{"formula": "InAuTe2", "sg": "#49", "xc": "rVV10", "average volume per atom [Å³ per atom]": 33.7}
{"formula": "Al4CuPdCa2", "sg": "#38", "xc": "r2SCAN", "DOS near EF (about ±0.2 eV) [states/eV per atom]": 0.385}
{"formula": "ReO3-type calcium hexafluorozirconate", "case": "(001) surface plane, 12.8 Å film", "xc": "PBEsol", "calculated Eg^dir [eV]": 6.628}
{"formula": "PdPt8", "sg": "#139", "case": "(110) surface plane, 5.9 Å film", "xc": "r2SCAN", "DOS near EF (about ±0.2 eV) [states/eV per atom]": 1.745}